Simulation summary

Nitrogen replacing oxygen (N_{O}) (next to 2 Al and 1 Ru) in RuAlO₄ (P2₁/c, no. 14) (1 of 24 replaced) was studied in PBEsol, where its electronic density of states near the Fermi level (within about 0.4 eV) equals 0.530 states/eV per atom, its electron spin polarization in an energy window around EF equals -12.16 %, its total spin magnetic moment of the cell equals 2.689 μB and its highest spin magnetic moment among all atomic sites equals 0.561 μB.

Within HSE06+D3(BJ), P substituting for S (site 4 of 5) in Ga8Te3S5 (P1) (1 in 10) (remark: doubtful: it includes the strain energy of another functional's geometry) is found to have a substitution energy of 1.78 eV.

Within MACE-MPA-0 (machine-learned potential), a (100)-oriented SrLa₄Te₅ surface (I4/mmm, no. 139) (9.1 Å slab) is found to have a surface energy σ of 0.64 J/m².

A neutral germanium interstitial (Geᵢ) in Ge₅C (P3̄m1, no. 164) (supercell size: 36 atoms) was studied in r2SCAN+rVV10, where its calculated HOMO-LUMO energy gap ΔEHL equals 0.000 eV.

Within r2SCAN, a neutral Po vacancy in Fr2PoCl4Br2 (I4/mmm) (36-atom cell, from the pure elements) (remark: doubtful: the cell's symmetry or starting geometry may have kept it from a lower structure) is found to have a formation enthalpy of 7.31 eV.

a (100)-oriented CsNaTe surface (P4/nmm, no. 129) (5.2 Å slab) was studied in r2SCAN, where its conduction band minimum below the vacuum level equals 0.86 eV.

Within HSEsol, the (11-20) surface of RbScHgBr6 (P312) (7.1 Å film) is found to have a calculated direct band gap of 3.833 eV.

Within PBEsol, a (100)-oriented NpCu₂Ge₂ surface (I4/mmm, no. 139) (6.0 Å slab) is found to have a mean nearest-neighbour distance of 2.501 angstrom, a slab thickness between the outermost nuclei of 4.342 angstrom and a smallest interatomic separation of 2.353 angstrom.

Within PBEsol, platinum replacing palladium (Pt_{Pd}) in MoSi2-type Ti₂Pd (I4/mmm, no. 139) (Pt doping level: 5.56%) is found to have an electronic density of states near the Fermi level (within about 0.4 eV) of 0.761 states/eV per atom.

Gallium replacing sulfur (Ga_{S}) (site 3 of 8) in AsS₂ (P2₁, no. 4) (1 of 16 replaced) was studied in rVV10, where its total spin magnetic moment of the cell equals 1 μB and its highest spin magnetic moment among all atomic sites equals 0.084 μB.

Within rMS-RPBEl, a neutral Zr vacancy in ZrRuAu2 (P4/mmm) (32-atom cell) (remark: doubtful) is found to have an electronic density of states near the Fermi level (within about 0.4 eV) of 0.582 states/eV per atom.

Within PBEsol, the (110) surface of NbWO4 (I41md) (7.3 Å film) is found to have a surface energy σ of 1.39 J/m².